Within SOGGA, Mg2ScWO6 (R3) (R3 order with 75% unlike pairs) is found to have a calculated band gap of 0.0 eV. Ga2B3NP4 (R3m) was studied in DFT-PBEsol, where its calculated band gap equals 0.0 eV.